Simulation summary

With r2SCAN, we obtain for PdPt₃SiGe₃ in #6 ((001) in-plane biaxial strain of -0.5%) a maximum first-shell bond length around germanium of 2.998 angstrom and an out-of-plane strain normal to (001) of 0.554 %. With PBEsol, we obtain for orthorhombic NiGe in Pnma (+1% biaxial strain in the (001) plane) a maximum first-shell bond length around germanium of 2.481 angstrom and an out-of-plane strain normal to (001) of -1.276 %. Calculations on GeSi2N4 in Imma (-1.6% biaxial strain in the (001) plane) with PBEsol yield a maximum first-shell bond length around germanium of 1.991 angstrom and an out-of-plane strain normal to (001) of 1.196 %. Calculations on wurtzite-derived magnesium germanium nitride ((001) in-plane biaxial strain of -0.75%) with PBE yield a maximum first-shell bond length around germanium of 1.886 angstrom and an out-of-plane strain normal to (001) of 0.444 %.